With r2SCAN, we obtain for BeSe in F-43m (under uniaxial tension along [110], all other stress components relaxed) a stiffness of the softest long-wavelength acoustic mode at a tensile strain of 20% of 0.3 GPa.
Calculations on Pd2Si in P-62m (Fe2P-type crystal, [2-1-10] tensile test, cell otherwise free to relax) with r2SCAN yield a stiffness of the softest long-wavelength acoustic mode at a tensile strain of 13.8% of 3.9 GPa.
With r2SCAN, we obtain for SrF2 in Fm-3m (fluorite structure, (001)[110] shear, other stress components relaxed) (remark: past the first instability in r2SCAN) a minimum acoustic wave modulus ρv_min² (24.5% shear strain) of 7.4 GPa.
With r2SCAN, we obtain for TaAl3 in I4/mmm (D022 structure, under a constant hydrostatic tension of 2 GPa, in tension along [001], other stresses relaxed, stress and strain counted from the hydrostatic state) a stiffness of the softest long-wavelength acoustic mode at a tensile strain of 12.5% of 42.9 GPa.